Computed values

With SevenNet-0 (machine-learned potential), we obtain for O3-KCrS2 ((0001) plane strained biaxially by -3.6%, remaining dimensions unchanged) an E_strain of 22.73 meV atom⁻¹ and a mean in-plane stress σ∥ (positive = tensile) of -5.209 GPa.

Calculations on orthorhombic magnesium zinc oxide MgZn2O3 in Imm2, No. 44 (biaxially strained by +2% in the (001) plane) with rigid-ion Morse (force field) yield an E_strain of 1.866 meV atom⁻¹ and a mean in-plane stress σ∥ (positive = tensile) of 1.175 GPa.

With DFT-PBE, we obtain for monoclinic magnesium cadmium tin oxide MgCdSn2O6 in Cm, No. 8 (uniaxial ε_[100] = -3%, ε⊥ = 0) an E_strain of 5.686 meV atom⁻¹ and a uniaxial tensile stress (negative in compression) of -4.106 GPa.

Calculations on hexagonal intermetallic CoPtCu6 in P-6m2, No. 187 (biaxially strained by -1.5% in the (0001) plane) with EAM (force field) yield an E_strain of 5.629 meV atom⁻¹ and a mean in-plane stress σ∥ (positive = tensile) of -5.419 GPa.

Calculations on trigonal barium titanium vanadium sulfide Ba2TiVS6 in P-3m1, No. 164 ((11-20) plane strained biaxially by +1.5%, remaining dimensions unchanged) with CHGNet 0.3.0 (machine-learned potential) yield an E_strain of 2.536 meV atom⁻¹ and a mean in-plane stress σ∥ (positive = tensile) of 1.118 GPa.

Calculations on trigonal gallium aluminum arsenide Ga2AlAs3 in P3m1, No. 156 (biaxially strained by -0.8% in the (10-10) plane) with DFT-PBE yield an E_strain of 1.345 meV atom⁻¹ and a mean in-plane stress σ∥ (positive = tensile) of -1.111 GPa.

Calculations on 4H-Ge in P6_3/mmc, No. 194 (biaxially strained by +3% in the (10-10) plane) with PET-MAD-S 1.6 (machine-learned potential) yield an E_strain of 16.48 meV atom⁻¹ and a mean in-plane stress σ∥ (positive = tensile) of 3.617 GPa.

With PET-OMAD-S (machine-learned potential), we obtain for hcp Fe (-1.5% [11-20] uniaxial strain) an E_strain of 3.486 meV atom⁻¹ and a uniaxial tensile stress (negative in compression) of -7.648 GPa.

Calculations on Ruddlesden–Popper Sr3Ti2O7 in I4/mmm (+1% biaxial strain in the (001) plane) with PET-OMAD-S (machine-learned potential) yield an E_strain of 2.352 meV atom⁻¹ and a mean in-plane stress σ∥ (positive = tensile) of 2.802 GPa.

Calculations on zinc-blende CdO (biaxially strained by +0.75% in the (001) plane) with DFT (LDA) yield an E_strain of 0.134 meV atom⁻¹ and a mean in-plane stress σ∥ (positive = tensile) of 0.210 GPa.

With r2SCAN+D3(BJ)-ATM+SOC, we obtain for rhombohedral ZrTaNbVC4 in R3m, No. 160 ((0001) plane strained biaxially by +3%, remaining dimensions unchanged) (remark: doubtful: it includes the strain energy of another functional's geometry) an E_strain of 24.89 meV atom⁻¹.

Calculations on monoclinic indium gallium aluminum nitride In3GaAl2N6 in Cm, No. 8 (biaxially strained by -1% in the (100) plane) with MACE-MPA-0 (machine-learned potential) yield an E_strain of 2.058 meV atom⁻¹ and a mean in-plane stress σ∥ (positive = tensile) of -2.489 GPa.

Calculations on orthorhombic As2O5 in Fdd2, No. 43 ((100) plane strained biaxially by +2.4%, remaining dimensions unchanged) with MACE-MPA-0 (machine-learned potential) yield an E_strain of 2.855 meV atom⁻¹ and a mean in-plane stress σ∥ (positive = tensile) of 1.070 GPa.

Calculations on tetragonal Cu2PbGeSe4 in I-4, No. 82 (biaxially strained by -4.5% in the (001) plane) with PET-OMAD-S (machine-learned potential) yield an E_strain of 13.91 meV atom⁻¹ and a mean in-plane stress σ∥ (positive = tensile) of -2.079 GPa.

Calculations on orthorhombic zinc tin oxide Zn2SnO4 in Pbam, No. 55 (biaxially strained by +0.5% in the (001) plane) with rigid-ion Morse (force field) yield an E_strain of 0.525 meV atom⁻¹ and a mean in-plane stress σ∥ (positive = tensile) of 1.478 GPa.

Calculations on orthorhombic cesium lead tin iodide CsPbSnI5 in Fmmm, No. 69 (uniaxial ε_[010] = +1%, ε⊥ = 0) with revPBE+D3(BJ) yield an E_strain of 0.475 meV atom⁻¹ and a uniaxial tensile stress (negative in compression) of 0.366 GPa.

With DFT-r2SCAN, we obtain for tetragonal barium bismuth tantalum oxide Ba2BiTaO6 in I4/m, No. 87 (+2.4% [001] uniaxial strain) an E_strain of 5.896 meV atom⁻¹ and a uniaxial tensile stress (negative in compression) of 4.830 GPa.

Calculations on orthorhombic rubidium lead oxide Rb2PbO3 in Cmc2_1, No. 36 (biaxially strained by -1% in the (001) plane) with DFT-PBE yield an E_strain of 1.180 meV atom⁻¹ and a mean in-plane stress σ∥ (positive = tensile) of -0.803 GPa.

Calculations on trigonal cesium gold oxide CsAu3O2 in P-3m1, No. 164 (biaxially strained by -2.25% in the (10-10) plane) with PET-MAD-S 1.6 (machine-learned potential) (remark: doubtful: it relaxed to a cell whose proportions differ from the given one's by over 8%) yield an E_strain of 0.465 meV atom⁻¹ and a mean in-plane stress σ∥ (positive = tensile) of -0.343 GPa.

With PET-MAD-S 1.6 (machine-learned potential), we obtain for cubic lead titanium tin oxide Pb2TiSnO6 in Fm-3m, No. 225 (+2% [110] uniaxial strain) an E_strain of 2.209 meV atom⁻¹ and a uniaxial tensile stress (negative in compression) of 2.929 GPa.

Calculations on cubic Si5Ge3 in P-43m, No. 215 ((110) plane strained biaxially by -3%, remaining dimensions unchanged) with DFT-PBEsol yield an E_strain of 26.85 meV atom⁻¹ and a mean in-plane stress σ∥ (positive = tensile) of -7.116 GPa.

Calculations on rhombohedral tantalum vanadium gallium germanide Ta3V3GaGe in R3, No. 146 ((10-10) plane strained biaxially by +1.5%, remaining dimensions unchanged) with PET-MAD-S 1.6 (machine-learned potential) yield an E_strain of 7.770 meV atom⁻¹ and a mean in-plane stress σ∥ (positive = tensile) of 5.280 GPa.

With rigid-ion Morse (force field), we obtain for rutile SnO2 ((110) plane strained biaxially by +1.5%, remaining dimensions unchanged) an E_strain of 8.958 meV atom⁻¹ and a mean in-plane stress σ∥ (positive = tensile) of 7.675 GPa.

With DFT-r2SCAN, we obtain for beta-BeO (biaxially strained by +2% in the (001) plane) an E_strain of 7.459 meV atom⁻¹ and a mean in-plane stress σ∥ (positive = tensile) of 8.333 GPa.

With CHGNet 0.3.0 (machine-learned potential), we obtain for GeSi2N4 in Imma (+2.4% uniaxial strain along [100], other dimensions held) an E_strain of 6.188 meV atom⁻¹ and a uniaxial tensile stress (negative in compression) of 9.179 GPa.

With DFT-PBEsol, we obtain for SnGeO4 in P21/c (-1.6% biaxial strain in the (001) plane) an E_strain of 7.182 meV atom⁻¹ and a mean in-plane stress σ∥ (positive = tensile) of -7.435 GPa.

Calculations on 2H-CuGaO2 (biaxially strained by +2% in the (0001) plane) with PBEsol+D4 yield an E_strain of 7.524 meV atom⁻¹ and a mean in-plane stress σ∥ (positive = tensile) of 5.421 GPa.

Calculations on tetragonal titanium vanadium oxide TiVO4 in I-4m2, No. 119 (biaxially strained by +2% in the (110) plane) with SevenNet-l3i5 (machine-learned potential) yield an E_strain of 4.730 meV atom⁻¹ and a mean in-plane stress σ∥ (positive = tensile) of 3.232 GPa.

With PET-OMat-S+D3(BJ) (machine-learned potential), we obtain for trigonal TiSn2S3Se3 in P3m1, No. 156 (biaxially strained by -2.25% in the (0001) plane) an E_strain of 9.705 meV atom⁻¹ and a mean in-plane stress σ∥ (positive = tensile) of -3.184 GPa.

With DFT-PBEsol, we obtain for orthorhombic SiGe9 in Imm2, No. 44 (biaxially strained by -1.5% in the (100) plane) an E_strain of 5.392 meV atom⁻¹ and a mean in-plane stress σ∥ (positive = tensile) of -2.548 GPa.

Calculations on cubic Nb in Im-3m, No. 229 (biaxially strained by +0.75% in the (001) plane) with GFN1-xTB (tight binding) yield an E_strain of 1.019 meV atom⁻¹ and a mean in-plane stress σ∥ (positive = tensile) of 1.006 GPa.

Calculations on cubic CsPbCl3 (biaxially strained by +1.6% in the (001) plane) with DFT-PBE yield an E_strain of 2.800 meV atom⁻¹ and a mean in-plane stress σ∥ (positive = tensile) of 0.798 GPa.